Simulation summary

InY3O (P63/mmc), La substitutional on Y, 16.7% La-doped by r²SCAN → lattice constant a 6.872 Å, lattice constant c 5.621 Å, mean distance from the doped site to its 2 nearest neighbours 2.619 Å, change in volume per atom 3.358 %
In2Au5Pd (Pbam), Zn substitutional on In, 25% Zn-doped by r²SCAN → lattice constant a 6.027 Å, lattice constant b 11.59 Å, lattice constant c 4.019 Å, mean distance from the doped site to its 12 nearest neighbours 2.874 Å, change in volume per atom -2.258 %
SnZnPdIr (I-4m2) by r²SCAN → lattice constant a 4.156 Å, lattice constant c 7.202 Å, density 12.89 g/cm³, mean distance to the nearest neighbour 2.750 Å, shortest distance between two atoms 2.750 Å
RbCsHOCl (Cm) by r²SCAN → lattice constant a 13.41 Å, lattice constant b 4.363 Å, lattice constant c 4.588 Å, density 3.352 g/cm³, mean distance to the nearest neighbour 2.167 Å, β of the conventional cell 91.20 °
MoCs2OBr5 (I4mm) by HSE06 → lattice constant a 7.730 Å, lattice constant c 10.90 Å, density 3.963 g/cm³, mean distance to the nearest neighbour 2.667 Å, shortest distance between two atoms 1.656 Å
WTaSi2C4 (Cm) by GGA-PBEsol → lattice constant a 5.436 Å, lattice constant b 3.139 Å, lattice constant c 11.04 Å, density 8.271 g/cm³, mean distance to the nearest neighbour 1.939 Å, mean distance from Ta to its 4 nearest neighbours 2.053 Å
Pt3CaB (P-6m2), N substitutional on B, sublattice concentration 1/6 by r²SCAN → lattice constant a 5.446 Å, lattice constant c 3.034 Å, mean distance from the doped site to its 6 nearest neighbours 2.237 Å, change in volume per atom 0.652 %
K5HBr4 (I4/mmm) by r²SCAN → lattice constant a 4.617 Å, lattice constant c 32.24 Å, density 2.494 g/cm³, mean distance to the nearest neighbour 3.154 Å, shortest distance between two atoms 2.989 Å
TaCa3O6 (R-3) by r²SCAN → lattice constant a 9.476 Å, lattice constant c 11.06 Å
AsSe (Fm-3m) by r²SCAN → lattice constant a 5.552 Å, density 5.973 g/cm³, mean distance to the nearest neighbour 2.776 Å, mean distance from Se to its 6 nearest neighbours 2.776 Å; vs expt.: AsSe (monoclinic, P21/c): density 4.811 g/cm³
Si4CGe3 (Pmm2), Pb substituting for Si (site 8 of 8), 6.25% Pb by r²SCAN → lattice constant a 3.729 Å, lattice constant b 3.780 Å, lattice constant c 21.40 Å, mean distance from the doped site to its 2 nearest neighbours 2.471 Å, change in volume per atom 2.720 %
PtTe (R-3m), Zn substitutional on Pt, sublattice concentration 1/14 by r2SCAN+rVV10 → lattice constant a 3.972 Å, lattice constant c 20.16 Å, mean distance from the doped site to its 6 nearest neighbours 2.686 Å, change in volume per atom 0.044 %
WVSiC3 (Cm) by r²SCAN → lattice constant a 5.382 Å, lattice constant b 3.107 Å, lattice constant c 8.257 Å, density 7.188 g/cm³, mean distance to the nearest neighbour 1.932 Å, mean distance from V to its 4 nearest neighbours 1.945 Å
AuV4C3 (P63/mmc), Ni substitutional on Au, 25% Ni-doped by r²SCAN → lattice constant a 2.913 Å, lattice constant c 22.75 Å, mean distance from the doped site to its 12 nearest neighbours 2.732 Å, change in volume per atom -1.768 %
ilmenite nickel titanium trioxide, Y substitutional on Ti, sublattice concentration 1/8 by r²SCAN (remark: not the ground state) → lattice constant a 5.084 Å, lattice constant c 13.63 Å, mean distance from the doped site to its 6 nearest neighbours 2.247 Å, change in volume per atom 1.662 %
cubic perovskite potassium zinc trifluoride by GGA-PBEsol → lattice constant a 4.058 Å; vs expt.: a = 4.05 Å